First-principles data

Within r2SCAN meta-GGA, an O atom (bonded to 2 In, 1 Ga and 1 Zn; 3.80 Å from the defect) at an O vacancy with one H 2.9 Å away (charge -1; as H on metal; the missing O was bonded to 2 Ga and 1 Zn; the metals nearest to the vacant site are In at 2.1 Å, In at 2.1 Å, Zn at 2.2 Å, Zn at 3.3 Å and Ga at 3.4 Å) in amorphous In-Ga-Zn-O (In:Ga:Zn = 2:1:2) (remark: not checked against measurements; a learned potential made the glass; it may ionize in a larger cell; metals trap two of the electrons, and in HSE06 such forms are almost never as stable as charge +1; includes a lasting rearrangement of the glass; without the cell's charged background, about 0.2 eV higher per unit of positive charge; with the core hole its sign may differ) is found to have an O 1s binding energy shift without final-state effects, relative to the O average in the defect-free film of 0.07 eV and an initial-state O 1s core-level binding energy shift relative to the same atom in the defect-free structure of -0.07 eV.

One impact of a neutral 25 eV Ar atom on clean Si(100)-p(2×2) with buckled dimers (incident at 75° from the normal, on a line that passes 0.90 Å from Si at the top and 1.96 Å from Si 0.7 Å below the top, slab at 0 K) was studied in r2SCAN molecular dynamics (remark: one trajectory, not a mean), where its kinetic energy of all atoms neither sputtered nor reflected at the end of the run (218 fs) equals 1.75 eV, its net potential energy gained by the end of the 218 fs simulation equals 2.60 eV and its energy lost to the surrounding solid (modeled as damping) by the end of the simulation at 218 fs equals 0.72 eV.

Be/Hf co-substituted wurtzite GaN with cation-site fractions of 4.17% Be and 4.17% Hf (stress-free, one quasi-random Ga44Be2Hf2N48 cell, single domain) was studied in DFT-LDA (remark: not checked against measurements), where its elastic tensor component C11 equals 352 GPa, its elastic tensor component C12 equals 138 GPa, its elastic tensor component C13 equals 107 GPa, its elastic tensor component C33 equals 384 GPa and its elastic tensor component C44 equals 92 GPa.

The C interstitial in monoclinic ZrO₂ in P2₁/c, #14 (net spin 0 μB at charge +2 and 1 μB at charge +1) was studied in DD-r2SCAN (remark: one charge is never the lowest (negative U)), where its (2+/+) CTL above the VBM equals 3.99 eV and its (2+/+) CTL below the CBM equals 2.02 eV.

An O atom (bonded to 2 Ga and 1 Zn; 3.50 Å from the defect) at an O vacancy (charge +2; the missing O was bonded to 2 Ga and 1 Zn; nearest metals Ga at 1.9 Å, Ga at 2.0 Å, Zn at 2.0 Å, Zn at 3.2 Å and Ga at 3.3 Å) in amorphous Ga-Zn oxide (Ga:Zn = 2:1) was studied in r2SCAN meta-GGA (remark: not checked against measurements; a learned potential made the glass; includes a lasting rearrangement of the glass; without the cell's charged background, about 0.2 eV higher per unit of positive charge; with the core hole its sign may differ), where its O 1s binding energy shift without final-state effects, relative to the O average in the defect-free film equals 0.15 eV and its initial-state O 1s core-level binding energy shift relative to the same atom in the defect-free structure equals -0.09 eV.

Within rev-vdW-DF2, decomposition of adsorbed Hf(NH₂)Br₄ to adsorbed HfBr₄ and adsorbed NH₂ on Hf/N-terminated HfN(100) (remark: this method missed its lab check) is found to have a transition-state energy relative to the adsorbed reactant of 1.05 eV.

Ag on Bi's site in rhombohedral Bi2Se3 in R-3m was studied in HSE06 + a hydrogenic model with r2SCAN's band mass (remark: spin-orbit coupling matters here, and is left out; less sure for a partly filled d or f shell; this method missed its lab check), where its (0/−) CTL above the VBM equals 0.00 eV, its (0/−) CTL below the CBM equals 0.84 eV, its (−/2−) CTL above the VBM equals 0.00 eV and its (−/2−) CTL below the CBM equals 0.84 eV.

Within RPBE, V migration along the hcp Ru (101̄2)[12̄10] symmetric tilt GB (remark: the same calculation in r2SCAN missed its lab check) is found to have a segregation energy relative to the most stable site in bulk Ru (negative = favourable) of -0.36 eV.

Within HSE06 hybrid DFT, a pair made of a N dopant on an O site and a Zr dopant on a Hf site in monoclinic HfO₂ in P2₁/c, #14 (charge +2, spin 1/2, on the O site with 3 Hf at a mean 2.08 Å, about C1 symmetry, nucleus: Hf with 7 O at 2.03 to 2.26 Å, 3.1 Å from the atom with the most spin) is found to have a spin-up minus spin-down electron count in the atom's Voronoi cell of 0.010 electrons, a s-projected spin magnetization within the atom's PAW sphere of 0.001 electrons, a l = 1 component of the spin population in the atom's PAW sphere of 0.001 electrons and a N_d↑ − N_d↓ in the atom's PAW sphere of 0.007 electrons.

Within r2SCAN meta-GGA, a Zn atom (neighbours O at 1.94, 1.97, 1.99 and 2.10 Å; nearest metal Zn at 2.93 Å; 3.66 Å from the defect) at interstitial H (charge +1; as a hydroxyl; nearest metals Ga at 2.3 Å, Zn at 2.3 Å, Zn at 2.7 Å, Ga at 2.8 Å and In at 3.0 Å) in amorphous InGaZnO4 of low density (5.53 g/cm³) (remark: not checked against measurements; a learned potential made the glass; without the cell's charged background, about 0.2 eV higher per unit of positive charge; with the core hole its sign may differ) is found to have a Zn 1s binding energy shift without final-state effects, relative to the Zn average in the defect-free film of 0.47 eV and an initial-state Zn 1s core-level binding energy shift relative to the same atom in the defect-free structure of 0.79 eV.

An oxygen divacancy in ordered Hf₀.₅Zr₀.₅O₂ in Pc, #7 (on the O site with 2 Hf + 1 Zr neighbours at a mean 2.11 Å and the O site with 2 Hf + 2 Zr neighbours at a mean 2.19 Å, net spin 0 μB at charge +2 and 1 μB at charge +1) was studied in DD-r2SCAN (remark: a lower electronic state was found; such barriers missed their lab check, and real ones can be far lower), where its electron capture barrier from Marcus theory (initial charge state +2) equals 0.17 eV.

Within RPBE//r2SCAN+rVV10, the ligand transfer F* + SiF2Cl2 → Cl* + SiF3Cl, which hands Cl to a top Zn atom (originally bonded to 4 F and 1 O) on fluorinated w-ZnO(101̄0) (11.9 F/nm²) (1.34 nm² cell) (remark: not checked against measurements; the surface is metastable, as it has a lower form) is found to have an adsorption energy of the reactant in the initial state, negative when bound of 0.33 eV, a reaction energy from the separated reactants to the separated products of -0.89 eV, a ΔE from separated reactants to adsorbed products, prior to desorption of -0.51 eV and a desorption energy of the volatile product of -0.38 eV.